Simulation summary

Crystal & Space group & System & Method & Remark & Result \\
\hline
MnCoNi$_4$ & Pmm2 & - & r2SCAN & doubtful: two programs disagree under PBEsol & unit cell dimension c 7.571 Å \\
NaTl3Br4 & Cmmm & +2% uniaxial strain along [010] & r2SCAN & - & unit-cell edge length a 9.293 Å; b 13.31 Å; unit cell dimension c 4.564 Å; mass per unit volume 5.623 g/cm3; average nearest-neighbor distance 3.199 Å; minimum first-shell distance around Na 3.118 Å \\